With SG4, we obtain for the (100) surface of ScNiC2 (space group P4/nmm) (5.0 Å film) a theoretical bandgap of 0.00 eV.

With vdW-DF-cx, we obtain for the (001) surface of Ni2HfSi (space group Pmma) (18.1 Å film) a theoretical bandgap of 0.00 eV.

With PBEsol, we obtain for the (0 0 1) surface plane of intermetallic Cu$_2$Al (space group I4$_1$/amd) (t$_{film}$ = 16.7 Å) a theoretical bandgap of 0.00 eV.

Calculations on Sr$_4$PbSe$_5$ (strontium lead selenide) (space group I4/m) with GW (G0W0@PBEsol) yield a theoretical bandgap of 2.77 eV.

With PBEsol, we obtain for Ba2SiSeS4 (space group Cm) a theoretical bandgap of 1.05 eV.

With HSE06, we obtain for the (1 1 0) surface plane of intermetallic ScNi (space group Pm$\bar{3}$m) (t$_{film}$ = 13.3 Å) a theoretical bandgap of 0.00 eV.

With PBEsol, we obtain for the (1 0 0) surface plane of InTa$_2$Se$_2$S$_2$ (space group Imm2) (t$_{film}$ = 5.1 Å) a theoretical bandgap of 0.00 eV.

Calculations on the (1 1 0) surface plane of intermetallic Mn$_3$Co (space group P4/mmm) (t$_{film}$ = 5.9 Å) with PBEsol+DMFT yield a theoretical bandgap of 0.00 eV.